Q: What does LAK on r²SCAN geometries give for a Zn atom (bonded to 4 O; 3.74 Å from the defect) at an O vacancy (charge 0; the missing O was bonded to 2 Ga and 1 Zn; nearest metals Zn at 1.6 Å, Ga at 1.7 Å, Ga at 1.7 Å, Ga at 3.2 Å and Ga at 3.7 Å) in amorphous gallium-zinc oxide (5:1 Ga:Zn) (remark: such values missed their lab check; a learned potential made the glass)?
A: The ⁶⁷Zn NQCC (C_Q) is 16.2 MHz.